Task: estimate the rev-vdW-DF2 result for a 0°-aligned WSe2/WSe2 bilayer (bottom layer AbA, top layer BcB) (under +1% biaxial strain, stacking listed bottom to top, anions in uppercase) (remark: not checked against measurements).
Answer: ΔV (top vacuum − bottom vacuum) -57.3 mV, rigid-layer shear (C) mode frequency 15.1 1/cm, rigid-layer compressional mode frequency 25.6 1/cm, VB splitting at K (top two bands) 66 meV and difference in mean electrostatic potential at the atomic sites (upper layer minus lower) -55.5 mV

Q: What does r2SCAN give for a Ni dopant on a Hf site in monoclinic HfO2 [P2_1/c, monoclinic] (lowest-energy structure taken separately for each charge) (remark: the supercell may bias an open shell's anisotropy; not checked against measurements)?
A: The lowest diagonal component of the elastic dipole tensor in its principal axes, for charge state -2 and a Fermi level at the valence band edge (positive if it swells the crystal) is -4.4 eV, the intermediate principal component of the defect elastic dipole in charge state -2, Fermi energy at the valence-band maximum, positive for a defect that expands the host is 1.0 eV and the P_max(q = -2, E_F = E_VBM), largest eigenvalue of the elastic dipole tensor (positive = expansion) is 8.0 eV.

Task: estimate the transition-state theory on r2SCAN+rVV10 result for (cyclopentadienyl)tris(dimethylamido)hafnium adsorbed on clean Ru(0001) (lateral cell area 1.01 nm², under 10 Pa of gas) (remark: crowded by its periodic images).
Answer: lg θ_eq for molecular adsorption at 250 °C, with no reactions considered 0.0

Task: estimate the LC-ωPBE-D3(BJ)/SMD//B3LYP-D4 result for the oxidation of the Ge–H bond in the Ge cluster model GeH(GeH3)(OH)-H by H2O2 in aqueous solution (3 extra explicit waters, c(etchant) = 1 mol/L, oxidation in one step) (remark: this method missed its lab check; B3LYP-D4 and ωB97M-V disagree, so the saddle may be misplaced; ωB97M-V's barriers for Ge and SiGe are far above those from measured etch rates).
Answer: maximum Gibbs energy rise from the reactants or any minimum to a later transition state at 25 °C 183.9 kJ mol⁻¹ and log10 of the per-bond transition state theory rate in s⁻¹ at 25 °C in 1 M etchant -19.4

Task: estimate the HSE06 result for interstitial Ti in beta-Si3N4 [P63/m] (net spin 2 μB at charge 0 and 1 μB at charge -1, in a metastable form at charge -1) (remark: one charge is never the lowest (negative U); such barriers missed their lab check, and real ones can be far lower).
Answer: height of the crossing point above the initial-state minimum in the configuration coordinate diagram, electron capture at q = 0 0.02 eV and electron capture barrier from Marcus theory (initial charge state 0) 0.03 eV

Q: What does r2SCAN give for a Ga atom (bonded to 6 O; 3.51 Å from the defect) at interstitial H (charge -1; as H on metal; nearest metals In at 1.8 Å, In at 2.7 Å, In at 2.7 Å, In at 3.1 Å and In at 3.1 Å) in amorphous multicomponent oxide with In, Ga and Zn cations in a mole ratio of 10:1:1 (remark: such values missed their lab check; a learned potential made the glass; usually not the lowest form at this charge)?
A: The ⁷¹Ga C_Q is 22.9 MHz and the asymmetry η_Q of the quadrupole coupling tensor is 0.38.

Task: estimate the ωB97M-V//ωB97X-D3(BJ) result for the gas-phase ion-pair formation e⁻ + InMe2(OCH2CF3) → InMe2⁺ + OCH2CF3⁻ + e⁻ (remark: not checked against measurements).
Answer: 0 K thermochemical limit for the reaction 7.08 eV

Task: estimate the rev-vdW-DF2 result for 2H-MoSe2 (monolayer, free-standing), defect: CO_Se (remark: not checked against measurements).
Answer: formation energy when neutral (from graphite, O2 gas and solid Se) 0.74 eV

Q: What does r2SCAN on HSE06 geometries give for interstitial N in monoclinic ZrO2 [P21/c] (charge +2, spin 1/2, about C1 symmetry, nucleus: O with 3 Zr at 2.04 to 2.15 Å, 2.56 Å from the atom with the most spin) (remark: in a test radical the isotropic part was over 25% off the all-electron value)?
A: The a_iso(¹⁷O) is -4.16 MHz and the b(¹⁷O) in A∥ = a + 2b is -1.94 MHz.

Task: estimate the LDA result for a 5-layer stack of BN in Ab Ba Ac Ca Ac stacking (stacking order: bottom → top, anions: uppercase) (remark: not checked against measurements).
Answer: interlayer gap d between layers 1 and 2 from the bottom, measured between facing atomic planes 3.247 Å, interlayer gap d between layers 2 and 3 from the bottom, measured between facing atomic planes 3.228 Å, interlayer gap d between layers 3 and 4 from the bottom, measured between facing atomic planes 3.253 Å and interlayer gap d between layers 4 and 5 from the bottom, measured between facing atomic planes 3.246 Å

Task: estimate the scalar-relativistic Hartree-Fock result for an isolated system of one neutral hydrogen atom and one neutral yttrium atom (unrestricted formalism, lowest electronic state obtained) (remark: unlike r2SCAN's).
Answer: difference between the numbers of majority- and minority-spin electrons at 0.3 Å 2, difference between the numbers of majority- and minority-spin electrons at 0.45 Å 0.00 and difference between the numbers of majority- and minority-spin electrons at 0.5 Å 0.00

Q: What does PBE0-D3(BJ)//ωB97X-D3(BJ) give for the gas-phase dissociative electron attachment e⁻ + MoMeF5 → MoF5⁻ + CH3 (remark: not checked against measurements)?
A: The 0 K thermochemical limit for the reaction is -2.14 eV.

Task: estimate the r2SCAN+rVV10 result for a single Ru adatom on Cu(111) with a quarter monolayer of O (remark: this method missed its lab check on metal adatoms; the added element's arrangement is assumed; one such structure, met by chance).
Answer: adsorption energy from the isolated gas-phase atom, surface-incorporated or rearranged configuration -5.083 eV

Task: estimate the HSE06 result for an Os dopant on a Si site in α-quartz SiO2 (lowest-energy structure taken separately for each charge) (remark: the supercell may bias an open shell's anisotropy; not checked against measurements).
Answer: lowest diagonal component of the elastic dipole tensor in its principal axes, for charge state +1 and a Fermi level at the valence band edge (positive if it swells the crystal) -2.5 eV, intermediate principal component of the defect elastic dipole in charge state +1, Fermi energy at the valence-band maximum, positive for a defect that expands the host 1.6 eV and P_max(q = +1, E_F = E_VBM), largest eigenvalue of the elastic dipole tensor (positive = expansion) 5.0 eV

Task: estimate the a mean-field microkinetic model on optB88-vdW//rev-vdW-DF2 (worse than guessing on published processes) result for thermal ALD of RuSi on Ru/Si-terminated CsCl-type RuSi(110) from Ru(Me-amd)2(CO)2, then Si3H8 (doses: 10 Pa for 2 s then 100 Pa for 10 s, with 5 s purges, Me-amd: N,N'-dimethylacetamidinate) (remark: this model missed its lab check; growth from the precursor alone may be false; the model has no sink for the precursor's carbon, so any that stays limits growth; no growth of RuSi, with solid Si3N4 favoured; that may be false, as this functional puts deposition too far uphill).
Answer: net growth per cycle (GPC) of Ru at 100 °C 0.00 atoms/nm², net growth per cycle (GPC) of Si at 100 °C 0.00 atoms/nm², net growth per cycle (GPC) of Ru at 400 °C 0.10 atoms/nm² and net growth per cycle (GPC) of Si at 400 °C 0.16 atoms/nm²

Q: What does rev-vdW-DF2 give for BC adsorbed on Mo(110) (remark: this method missed its lab check)?
A: The energy of formation from BH3(g), CH4(g) and H2(g) is -0.54 eV.

Q: What does RPBE give for a Cu monomer on bare TaC(100) (remark: the same calculation in r2SCAN+rVV10 missed its lab check on barriers)?
A: The adatom migration barrier for hopping in the most favourable direction is 0.111 eV.

Task: estimate the harmonic transition-state theory on RPBE//rev-vdW-DF2 result for I atom transfer from adsorbed SiI4 to the Si-terminated NbSi2(10-12) surface, leaving SiI3* (remark: it probably has a faster way to split; the reactant is unbound in this method, so this means little).
Answer: base-10 logarithm of the forward reaction rate constant in s⁻¹ at 200 °C 10.5, base-10 logarithm of the forward reaction rate constant in s⁻¹ at 300 °C 10.9 and base-10 logarithm of the forward reaction rate constant in s⁻¹ at 400 °C 11.2

Q: What does r2SCAN-D4//ωB97X-D3(BJ) give for the OsF5⁺ + F + 2e⁻ channel in electron ionization of gaseous OsF6 (remark: not checked against measurements)?
A: The 0 K thermochemical limit for the reaction is 14.69 eV.

Task: estimate the r2SCAN result for an O atom (bonded to 4 In; 3.89 Å from the defect) at interstitial H (charge +1; as a hydroxyl; nearest metals In at 2.6 Å, In at 2.6 Å, In at 2.7 Å, In at 3.1 Å and In at 3.3 Å) in amorphous In2O3 (remark: such values missed their lab check; a learned potential made the glass).
Answer: ¹⁷O quadrupole coupling constant (C_Q) -1.94 MHz and asymmetry η_Q of the quadrupole coupling tensor 0.85

Task: estimate the r2SCAN + T-matrix and Boltzmann transport result for a Zr dopant on a Ga site in GaP (q = +1, without phonon-carrier scattering) (remark: this method missed its lab check on dopants that give free carriers; the defect's scattering is probably a little low).
Answer: defect density threshold for 10% suppression of κ_ph at T = 300 K 2.3e+18 per cm³ and defect density threshold for 50% suppression of κ_ph at T = 300 K 4e+19 per cm³

Task: estimate the rev-vdW-DF2//r2SCAN+rVV10 result for the reaction AlCl3(g) + H* → AlCl2* + HCl(g) (exchange with a surface group; the molecule's Cl atom bonds to the surface group's H atom, and the rest of the molecule stays on the surface) at a surface N adatom on H-covered 2×2 AlN(0001) with adsorbed N adatoms (1.00 nm² supercell) (remark: not checked against measurements).
Answer: E_ads before reaction (negative = bound) -1.78 eV and net reaction energy including product desorption, from separated reactants to separated products 0.11 eV

Q: What does transition-state theory on rev-vdW-DF2//r2SCAN+rVV10 give for MoO2Cl2 adsorbed on clean W(110) (surface cell area 1.13 nm²) (remark: this method missed its lab check on desorption; the adsorbed molecule has a nearly broken bond)?
A: The Arrhenius E_des for intact molecular desorption at 250 °C is 4.51 eV, the log10 of the first-order rate constant for molecular desorption in s⁻¹ at 150 °C is -35.7, the log10 of the first-order rate constant for molecular desorption in s⁻¹ at 250 °C is -25.4, the log10 of the first-order rate constant for molecular desorption in s⁻¹ at 350 °C is -18.4 and the log10 of the first-order rate constant for molecular desorption in s⁻¹ at 450 °C is -13.4.

Task: estimate the HSE06 ΔSCF result for a Hf atom (bonded to 6 O at 2.00 to 2.21 Å; 1.2 Å into the orthorhombic HfO2 from the interface) in a stack of o-HfO2(100) on a-SiO2 (remark: atoms' shifts narrowly missed their lab check; one small model of the interface; the frozen core made Hf's shifts 21% too large in test molecules).
Answer: Hf 4f binding energy shift with respect to the average peak position within the orthorhombic HfO2 -0.20 eV

Task: estimate the scalar-relativistic MP2 result for an isolated system of one neutral helium atom and one neutral vanadium atom (lowest state found, E(AB) − E(A) − E(B)) (remark: not checked against measurements).
Answer: two-body interaction energy at 0.05 Å separation 9300.7 eV, two-body interaction energy at 0.1 Å separation 3507.7 eV, two-body interaction energy at 0.125 Å separation 2479.8 eV, two-body interaction energy at 0.15 Å separation 1846.9 eV, two-body interaction energy at 0.2 Å separation 1125.0 eV and two-body interaction energy at 0.25 Å separation 729.6 eV

Task: estimate the transition-state theory with Eckart tunneling on PBE0-D3(BJ)//ωB97X-D3(BJ) result for the gas-phase ligand exchange Cu(iPr-amd) + AlCl3 → CuCl + Al(iPr-amd)Cl2 (iPr-amd: N,N'-diisopropylacetamidinate) (remark: not checked against measurements; in ωB97M-V at 300 °C it's limited by collisions, so only an upper bound; overstated, as the saddle lies below the reactants; the pair may be trapped as a complex).
Answer: log₁₀ of the rate coefficient in cm³ molecule⁻¹ s⁻¹ at 100 °C in the high-pressure limit -9.6, log₁₀ of the rate coefficient in cm³ molecule⁻¹ s⁻¹ at 200 °C in the high-pressure limit -9.6, log₁₀ of the rate coefficient in cm³ molecule⁻¹ s⁻¹ at 300 °C in the high-pressure limit -9.5 and log₁₀ of the rate coefficient in cm³ molecule⁻¹ s⁻¹ at 400 °C in the high-pressure limit -9.5

Q: What does optB88-vdW//rev-vdW-DF2 give for HfHN adsorbed on Hf/N-terminated HfN(100) (remark: the same calculation in rev-vdW-DF2 missed its lab check; the program warned about an electronic state)?
A: The formation energy with Hf(s), NH3(g) and H2(g) as reference states is -0.73 eV.

Q: What does r2SCAN+rVV10//rev-vdW-DF2 give for the reaction Ta(N(CH3)2)(NH3)* → Ta(N(CH3)2)* + NH3* on N-terminated ε-TaN(10-11) (remark: this method puts whole depositions too far uphill)?
A: The ΔE_r (each adsorbed species calculated separately) is -0.32 eV.

Q: What does ωB97X-D3(BJ) give for gaseous Ru(cyclo[CHCHCHCHN])(EtCp)?
A: The μ is 1.69 D.

Task: estimate the HSE06 result for N_O in a-InGaZnO4 (cooling rate 270 K/ps) (at an O site with original Zn–O bonds of 1.87 and 1.98 Å and In–O bonds of 2.08 and 2.22 Å) (remark: a learned potential made the glass; not checked against measurements, and a related check on crystals missed; one site in one model).
Answer: energy of reaction of ½N2 with the oxygen vacancy of charge 0 to give a filled site of charge -1 (Fermi level at the bottom of the conduction band, negative if energetically favourable) 0.29 eV and energy of reaction of ½N2 with the oxygen vacancy of charge +2 to give a filled site of charge -1 (Fermi level at the bottom of the conduction band, negative if energetically favourable) -0.42 eV

Q: What does r2SCAN give for the Sb–Cl complex (Sb_Si–Cl_i) in Si (total spin moment of 0 μB in the +2 charge state and 1 μB in the +1 charge state) (remark: one charge is never the lowest (negative U); the pair isn't bound at some charges; such barriers missed their lab check, and real ones can be far lower)?
A: The classical barrier for hole capture at charge state +1 (configuration-coordinate diagram) is 0.03 eV.

Task: estimate the HSE06+rVV10 on r2SCAN+rVV10 geometries result for single Pb atom on freestanding pristine monolayer GaSe (remark: not checked against measurements; the top is a crossing of two electronic states).
Answer: penetration barrier through the sheet from the landing site 1.68 eV